First-principles data

BEEF-vdW on rescaled rev-vdW-DF2 geometries predicts that inward diffusion of S at the Si-terminated tetragonal MoSi2(112) surface (1.2 S atoms/nm², from its most stable site up to 2.15 Å deep to that 2.15 to 4.3 Å deep) (remark: not checked against measurements; metastable, as a structure with a displaced host atom lies over 1 eV lower; the saddle leads to a state with a displaced host atom; not the effective barrier, as the route passes a lower minimum that would trap the atom) has an energy of the saddle point relative to the starting site, without zero-point energy of 2.34 eV.
RPBE on rescaled rev-vdW-DF2 geometries gives inward diffusion of O at the Ru/Si-terminated CsCl-type RuSi(110) surface (adsorbed oxygen at 9.6 atoms per nm² (7 per cell), only the most loosely bound atom below the surface, moving from its most favorable site at most 2.15 Å deep to the most favorable one between 2.15 and 4.3 Å deep) (remark: not checked against measurements; the layer reconstructs the surface, and other reconstructions may be lower; a whole plane shifted sideways, so it may depend on the slab's size; metastable, as a structure with another adatom moved lies lower; the saddle leads to a state with another adatom moved; not the effective barrier, as the route passes a lower minimum that would trap the atom) an energy of the saddle point relative to the starting site, without zero-point energy of 2.53 eV.
RPBE on rescaled rev-vdW-DF2 geometries gives oxygen ingress at the (100) face of iridium (1.7 O atoms/nm², from the lowest-energy site within 2.15 Å below the surface to the lowest-energy site at a depth of 2.15–4.3 Å) (remark: not checked against measurements; the real surface reconstructs, unlike this one; the saddle leads to a state with a displaced host atom; not the effective barrier, as the route passes a lower minimum that would trap the atom) an energy of the saddle point relative to the starting site, without zero-point energy of 1.55 eV.
RPBE on rescaled rev-vdW-DF2 geometries predicts that inward diffusion of O at the Si/Ti-terminated C54-TiSi2(131) surface (axes a < b < c, 1.4 O atoms/nm², from its most stable site up to 2.15 Å deep to that 2.15 to 4.3 Å deep) (remark: not checked against measurements; run without spin, though it may be magnetic; a lower route may have been missed; not the effective barrier, as the route passes a lower minimum that would trap the atom) has an energy of the saddle point relative to the starting site, without zero-point energy of 1.05 eV.
rev-vdW-DF2 gives Si out-diffusion at the Cu(100) surface (1.7 Si/nm², subsurface (2.15–4.3 Å) → surface, most stable sites) (remark: not checked against measurements; metastable, as a structure with a displaced host atom lies over 1 eV lower; a whole plane shifted sideways, so it may depend on the slab's size; the saddle leads to a state with a displaced host atom; not the effective barrier, as the route passes a lower minimum that would trap the atom) an energy of the saddle point relative to the starting site, without zero-point energy of 0.06 eV.
BEEF-vdW on rescaled rev-vdW-DF2 geometries gives outward Si diffusion at RuAl(110) (Al/Ru termination) (1.3 Si/nm², subsurface (2.15–4.3 Å) → surface, most stable sites) (remark: not checked against measurements; metastable, as a structure with a displaced host atom lies over 1 eV lower; the saddle leads to a state with a displaced host atom; not the effective barrier, as the route passes a lower minimum that would trap the atom) an energy of the saddle point relative to the starting site, without zero-point energy of 0.10 eV.
rev-vdW-DF2 gives Si diffusion in θ-CuAl2 toward the Al-terminated (001) surface (1.4 Si/nm², subsurface (2.15–5 Å) → surface, most stable sites) (remark: not checked against measurements; metastable, as a structure with a displaced host atom lies lower; a lower minimum on the inner side makes the barrier from there higher; the saddle leads to a state with a displaced host atom; not the effective barrier, as the route passes a lower minimum that would trap the atom) an energy of the saddle point relative to the starting site, without zero-point energy of 0.17 eV.
rev-vdW-DF2 predicts that inward diffusion of Cl at the Si-terminated TaSi2(10-12) surface (1.0 Cl atoms/nm², from its most stable site up to 2.15 Å deep to that 2.15 to 4.3 Å deep) (remark: not checked against measurements; a host atom moved far off its site; metastable, as a structure with a displaced host atom lies over 1 eV lower; the saddle leads to a state with a displaced host atom; not the effective barrier, as the route passes a lower minimum that would trap the atom) has an energy of the saddle point relative to the starting site, without zero-point energy of 1.42 eV.
RPBE on rescaled rev-vdW-DF2 geometries gives outward F diffusion at CoSi2(110) (Co/Si termination) (1.2 F nm⁻², initial state: lowest-energy site 2.15–4.3 Å deep, final state: lowest-energy site ≤ 2.15 Å deep) (remark: not checked against measurements; not the effective barrier, as the route passes a lower minimum that would trap the atom) an energy of the saddle point relative to the starting site, without zero-point energy of 0.65 eV.
rev-vdW-DF2 gives oxygen ingress at the (10-10) face of ruthenium (1.4 O atoms/nm², from the lowest-energy site within 2.15 Å below the surface to the lowest-energy site at a depth of 2.15–4.3 Å) (remark: not checked against measurements; not the effective barrier, as the route passes a lower minimum that would trap the atom) an energy of the saddle point relative to the starting site, without zero-point energy of 1.82 eV.
BEEF-vdW on rescaled rev-vdW-DF2 geometries gives outward H diffusion at NiSi(010) (Ni/Si termination) (cell convention b < a < c, the least tightly bound atom in a 10.4 H/nm² overlayer (6 per cell), the others kept adsorbed, most stable site with 2.15 Å ≤ d ≤ 4.3 Å → most stable site with d ≤ 2.15 Å, d the depth) (remark: not checked against measurements; not the effective barrier, as the route passes a lower minimum that would trap the atom) an energy of the saddle point relative to the starting site, without zero-point energy of 0.20 eV.
RPBE on rescaled rev-vdW-DF2 geometries gives outward diffusion of O at the Al-terminated Al3Ta(110) surface (the most weakly bound atom of an adsorbed layer of 4.3 O atoms/nm² (3 per cell), with the others left on the surface, from its most stable site 2.15 to 5 Å deep to that up to 2.15 Å deep) (remark: not checked against measurements; not the effective barrier, as the route passes a lower minimum that would trap the atom) an energy of the saddle point relative to the starting site, without zero-point energy of 0.39 eV.
RPBE on rescaled rev-vdW-DF2 geometries predicts that O out-diffusion at Sc-terminated ScSi(010) (axes c < a < b, the most weakly bound atom of an adsorbed layer of 10.3 O atoms/nm² (6 per cell), with the others left on the surface, from its most stable site up to 2.15 Å deep to that on the surface) (remark: not checked against measurements; a whole plane shifted sideways, so it may depend on the slab's size; metastable, as a structure with another adatom moved lies lower; the saddle leads to a state with another adatom moved; not the effective barrier, as the route passes a lower minimum that would trap the atom) has an energy of the saddle point relative to the starting site, without zero-point energy of 0.13 eV.
rev-vdW-DF2 predicts that outward diffusion of O at the N-terminated ε-TaN(10-11) surface (1.2 O atoms/nm², from its most stable site 2.15 to 4.3 Å deep to that up to 2.15 Å deep) (remark: not checked against measurements; the saddle leads to a state with a displaced host atom; not the effective barrier, as the route passes a lower minimum that would trap the atom) has an energy of the saddle point relative to the starting site, without zero-point energy of 1.60 eV.
r²SCAN+rVV10 on rescaled rev-vdW-DF2 geometries predicts that inward diffusion of O at the Si-terminated IrSi(011) surface (axes b < a < c, the most weakly bound atom of an adsorbed layer of 5.1 O atoms/nm² (4 per cell), with the others left on the surface, from its most stable site up to 2.15 Å deep to that 2.15 to 4.3 Å deep) (remark: not checked against measurements; the layer reconstructs the surface, and other reconstructions may be lower; a whole plane shifted sideways, so it may depend on the slab's size; metastable, as a structure with another adatom moved lies lower; the saddle leads to a state with a displaced host atom; the saddle leads to a state with another adatom moved; not the effective barrier, as the route passes a lower minimum that would trap the atom) has an energy of the saddle point relative to the starting site, without zero-point energy of 1.71 eV.
rev-vdW-DF2 gives outward diffusion of O at the Si-terminated tetragonal WSi2(112) surface (the most weakly bound atom of an adsorbed layer of 4.8 O atoms/nm² (4 per cell), with the others left on the surface, from its most stable site up to 2.15 Å deep to that on the surface) (remark: not checked against measurements; a lower route may have been missed; the saddle leads to a state with another adatom moved; not the effective barrier, as the route passes a lower minimum that would trap the atom) an energy of the saddle point relative to the starting site, without zero-point energy of 0.25 eV.